RPA@r²SCAN gives K2H2TeS in Cm (remark: doubtful: it includes the strain energy of another functional's geometry) a KHTe–KHS mixing energy (P1 endmembers as reference) of 8.525 meV/atom.